Computed values

a Σ9 (114)[1-10] symmetric tilt bicrystal of bcc Mo with interstitial O at the grain boundary (one O atom per 0.21 nm² of boundary, pulled along its normal at 0 K with the lateral lattice held, 36-site bicrystal 4.5 Å across at its narrowest with boundaries 14 Å apart) was studied in r2SCAN (remark: not checked against measurements; usually a few % past an instability), where its ideal tensile strength (the highest normal stress) equals 21.8 GPa. Within HSE06 on r2SCAN geometries, MgO (No. 225) (in tension along [100], other stresses relaxed) (remark: the same calculation in r2SCAN missed its lab check; in r2SCAN an instability sets in before the peak) is found to have an ideal tensile strength (estimated at r2SCAN's peak strain) of 16.3 GPa. MoSi2 (No. 139) (C11b structure, under a constant hydrostatic pressure of 4 GPa, in tension along [001], other stresses relaxed, stress and strain counted from the hydrostatic state) was studied in RPBE (remark: not checked against measurements; in r2SCAN an instability sets in before the peak), where its ideal tensile strength (first peak of the true stress) equals 36.8 GPa and its engineering tensile strain at the peak stress equals 20 %. Within r2SCAN, the Σ3 (111)[1-10] symmetric tilt grain boundary in bcc W (pulled along its normal at 0 K with the lateral lattice held, 30-site bicrystal 4.5 Å across at its narrowest with boundaries 14 Å apart, 450 eV cutoff) (remark: not checked against measurements; usually a few % past an instability) is found to have an ideal tensile strength (the highest normal stress) of 46.6 GPa. GaP (No. 216) (in tension along [111], other stresses relaxed) was studied in RPBE (remark: the same calculation in r2SCAN missed its lab check), where its ideal tensile strength (first peak of the true stress) equals 12.5 GPa. Within PBEsol, the Σ5 (210)[001] symmetric tilt grain boundary in fcc Cu (pulled along its normal at 0 K with the lateral lattice held, 30-site bicrystal 3.6 Å across at its narrowest with boundaries 12 Å apart, 450 eV cutoff) (remark: not checked against measurements; usually a few % past an instability) is found to have an ideal tensile strength (the highest normal stress) of 21.4 GPa. Within RPBE, GaAs (No. 216) (in tension along [111], other stresses relaxed) (remark: the same calculation in r2SCAN missed its lab check) is found to have an ideal tensile strength (first peak of the true stress) of 9.56 GPa. Within PBEsol, Ge (No. 227) (in tension along [221], other stresses relaxed) (remark: the same calculation in r2SCAN missed its lab check) is found to have an ideal tensile strength (first peak of the true stress) of 12.2 GPa. Within RPBE, LiTaO3 (R3c) (LiNbO3-type structure, in tension along [10-10], other stresses relaxed) (remark: the same calculation in r2SCAN missed its lab check) is found to have an ideal tensile strength (first peak of the true stress) of 6.98 GPa. Within RPBE, Si (No. 227) (under a constant hydrostatic pressure of 8 GPa, in tension along [100], other stresses relaxed, stress and strain counted from the hydrostatic state) (remark: not checked against measurements; in r2SCAN an instability sets in before the peak) is found to have an ideal tensile strength (first peak of the true stress) of 28.8 GPa and an engineering tensile strain at the peak stress of 22.5 %. An ordered substitutional alloy with Y occupying 1/8 of the Al sites in AlN (No. 186) (wurtzite structure, neutral Al7YN8 cell of symmetry P3m1, in tension along [0001], other stresses relaxed) was studied in r2SCAN (remark: not checked against measurements; earlier instabilities weren't tested), where its ideal tensile strength (first peak of the true stress) equals 30.1 GPa, its engineering tensile strain at the peak stress equals 12.5 % and its change in the ideal tensile strength from the pure host's equals -29.5 %. Within RPBE, TaN (P-6m2) (WC-type structure, under a constant hydrostatic pressure of 8 GPa, in tension along [2-1-10], other stresses relaxed, stress and strain counted from the hydrostatic state) (remark: not checked against measurements) is found to have an ideal tensile strength (first peak of the true stress) of 63.1 GPa and an engineering tensile strain at the peak stress of 22.5 %. Within PBEsol, RuAl (Pm-3m) (in tension along [221], other stresses relaxed) (remark: the same calculation in r2SCAN missed its lab check; in r2SCAN an instability sets in before the peak) is found to have an ideal tensile strength (first peak of the true stress) of 26.4 GPa. Within RPBE, GaN (No. 186) (wurtzite structure, under a constant hydrostatic pressure of 4 GPa, in tension along [2-1-10], other stresses relaxed, stress and strain counted from the hydrostatic state) (remark: not checked against measurements) is found to have an ideal tensile strength (first peak of the true stress) of 34.3 GPa and an engineering tensile strain at the peak stress of 25 %. Al2O3 (R-3c) (corundum-type structure, in tension along [10-10], other stresses relaxed) was studied in RPBE (remark: the same calculation in r2SCAN missed its lab check), where its ideal tensile strength (first peak of the true stress) equals 22.4 GPa. Within r2SCAN, NiAl (No. 221) (in tension along [110], other stresses relaxed) (remark: this method missed its lab check; in r2SCAN an instability sets in before the peak) is found to have an ideal tensile strength (first peak of the true stress) of 28.3 GPa and a ratio of the ideal strength to the Young's modulus of 0.127. Within r2SCAN, NiSi (No. 62) (MnP-type structure, axes b < a < c, in tension along [110], other stresses relaxed) (remark: this method missed its lab check; the structure may change to another form before the highest stress; not well converged with the k-mesh, so an early peak may not be real) is found to have an ideal tensile strength (first peak of the true stress) of 20.2 GPa and a ratio of the ideal strength to the Young's modulus of 0.065. Rh (No. 225) (under a constant hydrostatic pressure of 4 GPa, in tension along [100], other stresses relaxed, stress and strain counted from the hydrostatic state) was studied in r2SCAN (remark: not checked against measurements; run without spin, though a magnetic state lies lower at the highest stress; in r2SCAN an instability sets in before the peak), where its ideal tensile strength (first peak of the true stress) equals 39.6 GPa and its engineering tensile strain at the peak stress equals 32.5 %. Within RPBE, Ir (No. 225) (under a constant hydrostatic tension of 2 GPa, in tension along [100], other stresses relaxed, stress and strain counted from the hydrostatic state) (remark: not checked against measurements; in r2SCAN an instability sets in before the peak) is found to have an ideal tensile strength (first peak of the true stress) of 43.8 GPa and an engineering tensile strain at the peak stress of 22.5 %. Within RPBE, Al (No. 225) (under a constant hydrostatic pressure of 8 GPa, in tension along [111], other stresses relaxed, stress and strain counted from the hydrostatic state) (remark: not checked against measurements; in r2SCAN an instability sets in before the peak) is found to have an ideal tensile strength (first peak of the true stress) of 18.0 GPa and an engineering tensile strain at the peak stress of 37.5 %. Within r2SCAN, InSb (No. 216) (in tension along [111], other stresses relaxed) (remark: this method missed its lab check) is found to have an ideal tensile strength (first peak of the true stress) of 8.05 GPa and a ratio of the ideal strength to the Young's modulus of 0.114. WSi2 (I4/mmm) (C11b structure, under a constant hydrostatic pressure of 4 GPa, in tension along [100], other stresses relaxed, stress and strain counted from the hydrostatic state) was studied in r2SCAN (remark: not checked against measurements; in r2SCAN an instability sets in before the peak), where its ideal tensile strength (first peak of the true stress) equals 42.2 GPa and its engineering tensile strain at the peak stress equals 15 %. Within RPBE, Ru (No. 225) (in tension along [111], other stresses relaxed) (remark: the same calculation in r2SCAN missed its lab check; in r2SCAN an instability sets in before the peak) is found to have an ideal tensile strength (first peak of the true stress) of 46.0 GPa. La2O3 (No. 164) (A-type structure, in tension along [10-10], other stresses relaxed) was studied in r2SCAN (remark: this method missed its lab check), where its ideal tensile strength (first peak of the true stress) equals 11.9 GPa and its ratio of the ideal strength to the Young's modulus equals 0.140.